Task: estimate the r2SCAN+rVV10 result for Ba3Co2F12 (Pn-3m).
Answer: density 4.93 g/cm³, energy above competing phases 25 meV/atom and cohesive energy 4.90 eV/atom

Task: estimate the HSE06 result for GdAu3O6 (Pmmn) (remark: the magnetic order is undecided).
Answer: magnetic moment 0.70 μB per atom

Q: What does Boltzmann equation in PET-MAD, on a structure that the potential relaxed and DFT didn't give for PbSnSe4 (P4_122) (temperature: 300)?
A: The mean lattice thermal conductivity at 300 K by the Boltzmann equation in a learned potential is 1.60 W/(m K), the lattice thermal conductivity in its best direction at 300 K by the Boltzmann equation in a learned potential is 1.74 W/(m K), the lattice thermal conductivity in its worst direction at 300 K by the Boltzmann equation in a learned potential is 1.53 W/(m K), the ratio of the best direction's lattice thermal conductivity to the worst's at 300 K by the Boltzmann equation in a learned potential is 1.14, the mean lattice thermal conductivity with one isotope of each element at 300 K by the Boltzmann equation in a learned potential is 1.61 W/(m K) and the mean width of the phonons, as a share of their frequency, at 300 K by the Boltzmann equation in a learned potential is 2.50 %.

Q: What does Boltzmann transport with scattering in proportion to the density of states (r2SCAN's bands fitted to HSE06's, with spin-orbit coupling) give for Sc2TeS (R3m)?
A: The Seebeck coefficient without doping at 300 K, with scattering in proportion to the density of states is 19 μV/K, the Seebeck coefficient with 10²⁰ electrons per cm³ at 300 K, with scattering in proportion to the density of states is 8 μV/K and the Seebeck coefficient with 10²⁰ holes per cm³ at 300 K, with scattering in proportion to the density of states is 28 μV/K.

Task: estimate the r2SCAN+rVV10 result for Y4Ta20Bi4Sb7O4 (P2/m).
Answer: density 12.53 g/cm³, cohesive energy 6.56 eV/atom and states at Fermi level 0.391 per eV per atom

Task: estimate the r2SCAN result for Ga6MoO12 (R-3).
Answer: density 6.20 g/cm³ and cohesive energy 4.93 eV/atom

Task: estimate the r2SCAN result for YGe2Si6O (R-3m) (temperature: 300).
Answer: lattice thermal conductivity along c at 300 K by the Boltzmann equation in r2SCAN 8.68 W/(m K)

Q: What does HSE06 give for FeCrF6 (P312) (temperature: 300)?
A: The share of the heat-carrying phonons' scattering that is by four-phonon collisions at 300 K by the Boltzmann equation in HSE06 is 6.6 % and the free path beyond which half of the heat is carried at 300 K by the Boltzmann equation in HSE06 is 46.5 nm.